{"formula": "MgZn2S2Se", "sg": "I-4m2, no. 119", "xc": "PBEsol", "elastic Debye temperature [K]": 312.5}
{"formula": "InHgBi2Sb2 (indium mercury bismuth antimonide)", "sg": "Pm, no. 6", "xc": "HSE06", "elastic Debye temperature [K]": 122.2}
{"formula": "KAlSi", "sg": "P63/mmc", "xc": "PBEsol", "elastic Debye temperature [K]": 392.8}
{"formula": "Mg2YN", "sg": "R-3m", "xc": "PBEsol", "elastic Debye temperature [K]": 347.8}
{"formula": "RbBrCl2", "sg": "R-3m", "xc": "PBEsol", "elastic Debye temperature [K]": 146.2}
{"formula": "CdYAsSe", "sg": "R3m, no. 160", "xc": "vdW-DF-cx", "elastic Debye temperature [K]": 128.6}
{"formula": "Ca3Li2Zn2P4 (calcium lithium zinc phosphide)", "sg": "P-3m1, no. 164", "xc": "HSE06", "elastic Debye temperature [K]": 481.5}
{"formula": "RbTaSBr4", "sg": "C2, no. 5", "xc": "rVV10", "elastic Debye temperature [K]": 136.0}
{"formula": "TaNiIr2 intermetallic", "sg": "I-4m2, no. 119", "xc": "PBEsol", "elastic Debye temperature [K]": 371.7}
{"formula": "CaZn3Bi2N6", "sg": "P1", "xc": "PET-OMAD-S (machine-learned potential)", "elastic Debye temperature [K]": 342.9}
{"formula": "TaMo2Ga", "sg": "P4/mmm", "xc": "PBEsol", "elastic Debye temperature [K]": 374.3}
{"formula": "Hf2PbSiO8", "sg": "Cmm2", "xc": "BEEF-vdW", "elastic Debye temperature [K]": 491.2}
{"formula": "Hf4PdZn intermetallic", "sg": "Cmmm, no. 65", "xc": "PBEsol", "elastic Debye temperature [K]": 260.2}
{"formula": "CaLaZnTaO6", "sg": "Cm, no. 8", "xc": "r2SCAN", "elastic Debye temperature [K]": 421.2}
{"formula": "VWCN", "sg": "Pm", "xc": "PBEsol", "elastic Debye temperature [K]": 761.4}
{"formula": "Sc3InB4", "sg": "Pmmm", "xc": "HSE06", "elastic Debye temperature [K]": 702.8}